Calculated properties

YCl3 (C2/m, monoclinic); r2SCAN; cohesive energy: 4.61 eV per atom [experiment: cohesive energy = 4.64 eV per atom (heats of formation)]
Li2WO3(TeO3) (P2_1/c, monoclinic); r2SCAN; cohesive energy: 5.06 eV per atom
covellite CuS (P63/mmc), on the r2SCAN structure; RPA; cohesive energy: 3.25 eV per atom [experiment: cohesive energy = 668 kJ/mol (heats of formation)]
BaB6 (Pm-3m); r2SCAN; cohesive energy: 6.08 eV per atom
CsCl-type RuAl; r2SCAN; cohesive energy: 5.66 eV per atom
KClO4 (Pnma); r2SCAN; cohesive energy: 2.99 eV per atom
Cd4As2Br3 (Pa-3, cubic); r2SCAN+rVV10; cohesive energy: 2.38 eV per atom
CoGa3 (P4_2/mnm, tetragonal); r2SCAN; cohesive energy: 3.49 eV per atom
tetragonal BaTiO3 (P4mm); r2SCAN+rVV10; cohesive energy: 6.63 eV per atom
defect chalcopyrite HgGa2Se4 (I-4, tetragonal); r2SCAN; cohesive energy: 2.93 eV per atom
BaCu2GeS4 (P3_121, trigonal); r2SCAN; cohesive energy: 4.15 eV per atom
Pd3P2S8 (P-3m1, trigonal); r2SCAN; cohesive energy: 3.68 eV per atom
orthorhombic GeS (Pnma, orthorhombic), geometry optimized at the r²SCAN+rVV10 level; AFQMC; cohesive energy: 3.78 eV per atom [experiment: cohesive energy = 715 kJ/mol, or 3.71 eV per atom (heats of formation)]
cubic perovskite CsCaCl3 (Pm-3m, cubic); r2SCAN; cohesive energy: 3.94 eV per atom
zinc-blende CdS; r2SCAN; cohesive energy: 2.82 eV per atom [experiment: CdS (P63mc): cohesive energy = 538 kJ/mol, or 2.79 eV per atom (heats of formation)]
CrB-type ScSi (Cmcm, orthorhombic); r2SCAN; cohesive energy: 5.21 eV per atom
3R-ZrCl2; r2SCAN+rVV10; cohesive energy: 4.91 eV per atom
PdH (Fm-3m, cubic); r2SCAN; cohesive energy: 3.28 eV per atom [experiment: cohesive energy = 3.29 eV per atom]
PbCrO4 (P2_1/c, monoclinic); r2SCAN+rVV10; cohesive energy: 4.84 eV per atom [experiment: cohesive energy = 2519.2 kJ/mol (298 K)]
V5Si3 (I4/mcm); r2SCAN+rVV10; cohesive energy: 5.53 eV per atom
CoBr2 (P-3m1); r2SCAN; cohesive energy: 3.11 eV per atom [experiment: cohesive energy = 2.99 eV per atom (heats of formation)]
Bi4Ge3O12 (I-43d, cubic); r2SCAN; cohesive energy: 4.49 eV per atom
YGa (Cmcm, orthorhombic); r2SCAN; cohesive energy: 4.25 eV per atom
α-VIr; r2SCAN; cohesive energy: 6.48 eV per atom